| Crystal | Symmetry | System | Method | Remark | Surface energy [J/m²] |
|---|---|---|---|---|---|
| O₈Sc₂V₃(1 0 0) surface | C2/m | 5.0 Å film | r²SCAN+rVV10 | doubtful: it includes the strain energy of another functional's geometry | 1.86 |
| MgZrRhIn | F-43m | (110) surface, 9.3 Å film | MS-B86bl | doubtful: it includes the strain energy of another functional's geometry | 1.43 |
| Au₂CsK₂(1 0 0) surface | Cmc2₁ | 10.3 Å film | r²SCAN+SOC | doubtful: it includes the strain energy of another functional's geometry | 0.22 |
| AgBaBiS₃(0 0 1) surface | P2₁/m | 8.8 Å film | optB88-vdW | doubtful: it includes the strain energy of another functional's geometry | 0.51 |
| CsF₅Rb₄(0 1 0) surface | C2/m | 8.0 Å film | LDA | doubtful: it includes the strain energy of another functional's geometry | 0.49 |
| AsGaInN(0 1 0) surface | Cm | 9.2 Å film | HSE06 | doubtful: it includes the strain energy of another functional's geometry | 0.18 |
| MgZrN2 | I41/amd | (101) surface, 4.0 Å film | PET-OMAD-S (machine-learned potential) | - | 1.57 |
| FeCo4Ni | P3m1 | (11-20) surface, 4.9 Å film | PBEsol | - | 2.84 |
| MnSnTe₄Tl₂(1 0 0) surface | I-42m | 12.6 Å film | PBEsol | not the ground state | 0.20 |
| CuInY₄(0 1 0) surface | P2₁/m | 10.4 Å film | HISS | doubtful: it includes the strain energy of another functional's geometry | 1.22 |
| Nb₂ScSi₂(1 0 0) surface | P4/mbm | 17.1 Å film | PBEsol | - | 2.79 |
| Hf3PtCu2Zn3 | P-62m | (10-10) surface, 11.8 Å film | r2SCAN | - | 2.23 |
| Pt₂Si₂TiZr(11-20) surface | R3m | 4.2 Å film | r²SCAN+SOC | doubtful: it includes the strain energy of another functional's geometry | 2.06 |
| In₂OSc₆(1 1 1) surface | Fm-3m | 15.4 Å film | HSE06 | doubtful: it includes the strain energy of another functional's geometry | 1.22 |
| P₂ScZr(1 1 0) surface | P4/mmm | 10.5 Å film | PET-OMAD-S (machine-learned potential) | - | 0.87 |
| Sr2CaAu | Pnma | (110) surface, 9.4 Å film | SevenNet-0 (machine-learned potential) | - | 0.25 |
| AsFe₂NSr(1 0 0) surface | Cmcm | 5.8 Å film | r2SCAN | doubtful: the reference from which the result counts may be unsound | 0.99 |
| CHfTeZr(11-20) surface | P-3m1 | 5.2 Å film | HSE06 | doubtful: it includes the strain energy of another functional's geometry | 1.73 |
| α-Na₂O₄U(1 0 0) surface | - | 11.4 Å film | HSE06 | - | 0.52 |
| WRh3 | I4/mmm | (100) surface, 5.7 Å film | HSE06 | doubtful: it includes the strain energy of another functional's geometry | 3.09 |
| Hf₂Ir₂La(1 0 0) surface | I4/mmm | 4.5 Å film | PBEsol | - | 1.65 |
| O₄TaY(1 1 0) surface | I4₁md | 7.3 Å film | r2SCAN | - | 1.03 |
| CsSe₄TlY₂(11-20) surface | P-6m2 | 8.3 Å film | SevenNet-l3i5 (machine-learned potential) | - | 0.42 |
| N₅TiZr₄(1 1 0) surface | I4/m | 5.0 Å film | r2SCAN | - | 2.31 |
| Cu₂MnRh₅(1 0 0) surface | I4/mmm | 5.6 Å film | r2SCAN | - | 2.28 |
| LaSF | P-6m2 | (11-20) surface, 8.2 Å film | HSE06 | - | 0.79 |
| MoPt₃(1 1 0) surface | Pmmm | 6.8 Å film | r²SCAN+SOC | doubtful: it includes the strain energy of another functional's geometry | 1.95 |
| Ba3Y2O6 | I4/mmm | (101) surface, 8.5 Å film | PBEsol | - | 0.63 |
| Pd₂Ti(0 0 1) surface | I4/mmm | 4.3 Å film | BEEF-vdW | doubtful: it includes the strain energy of another functional's geometry | 1.50 |
| Ta5Mo4Co | P4/mmm | (110) surface, 4.5 Å film | HSE06 | doubtful: it includes the strain energy of another functional's geometry | 2.89 |
| Cd₃HgTe₄(11-20) surface | P3m1 | 6.9 Å film | PET-OMAD-S+D3(BJ) (machine-learned potential) | - | 0.43 |
| KIrSe2 | R-3m | (11-20) surface, 7.7 Å film | HSE06 | doubtful: it includes the strain energy of another functional's geometry | 0.78 |